DFT results

With MEAM (force field), we obtain for FeCoNi₂ (space group Pmm2, no. 25) ((001) in-plane biaxial strain of -1%) an energy relative to the unstrained cell of 2.082 meV/atom and a mean in-plane stress, positive in tension of -3.005 GPa.